Computed values

When an O vacancy holding one H (charge 0; as H on metal; the missing O was bonded to 1 In, 2 Ga and 1 Zn; nearest metals Ga at 1.8 Å, Zn at 2.1 Å, In at 2.3 Å, Ga at 2.4 Å and In at 3.3 Å) in InGaZnO4 in the amorphous state is calculated with LAK on r²SCAN geometries (remark: not checked against measurements; a learned potential made the glass; it may ionize in a larger cell; this form is never the stable one in HSE06), the RMS field spread σB of the whole In, Ga and H EPR hyperfine pattern about its center of gravity is 336.9 mT, the root-mean-square width of the entire electron spin resonance spectrum arising from indium, gallium and hydrogen hyperfine interactions (neglecting the nucleus that broadens it most) is 16.4 mT and the PR_spin (fraction of cell, ≈170 atoms) is 0.054.